Computed values

the formation of AlH* and N(CH₃)₂* from AlH(N(CH₃)₂)* on the RuAl(100) surface terminated by Al atoms was studied in r2SCAN+rVV10//rev-vdW-DF2 (remark: this method puts whole depositions too far uphill), where its ΔE of reaction with adsorbates at infinite separation equals 0.91 eV. gaseous Al2Me6 (name: trimethylaluminium dimer) was studied in ωB97M-V//ωB97X-D3(BJ), where its C 2p component of the MO emptied upon vertical ionization equals 76 %, its Al 3p component of the MO emptied upon vertical ionization equals 11 %, its H 1s component of the MO emptied upon vertical ionization equals 7 %, its C 2s component of the MO emptied upon vertical ionization equals 4 % and its RMS radius of the vertically ionized orbital equals 2.0 angstrom. Within transition-state theory on r2SCAN+rVV10, the reaction Hf(OtBu)4 → C16H35HfO4* + H* (by C-H scission; Hf(OtBu)4 = tetrakis(tert-butoxo)hafnium) at a full inhibitor layer of (dimethylamino)trimethylsilane (bound by SiMe3(NMe2) → SiC5H14N* + ½ H2; 1.9 per nm²), less one molecule per cell, on pristine Ru(0001) (1.57 nm² cell, gas at 10 Pa) (remark: not checked against measurements; an unconfirmed saddle; the inhibitors move aside, over an unknown barrier; with estimated vibrations) is found to have an Arrhenius activation energy of the surface reaction starting from the adsorbed state at 250 °C of 0.34 eV, a log10 of the prefactor of the reaction from the adsorbed state in s⁻¹ at 250 °C of 11.4, a common logarithm of the forward reaction rate coefficient (per second, from the adsorbed state) at 250 °C of 8.1, a log10 of the rate constant of the reverse reaction in s⁻¹ at 250 °C of 4.9 and a log10 of the reaction probability per impingement at T = 250 °C of -1.9. Within rev-vdW-DF2//r2SCAN+rVV10, the reaction Ni* + 2 Cl* + CNCH3(g) → Ni vacancy + NiCl2(CNCH3)(g) at a top Ni atom (originally bonded to 5 Cl) on NiCl₂(101̄4) facet (1.44 nm² cell) (remark: not checked against measurements; another spin state is close in energy) is found to have a total reaction energy per atom removed of 1.47 eV.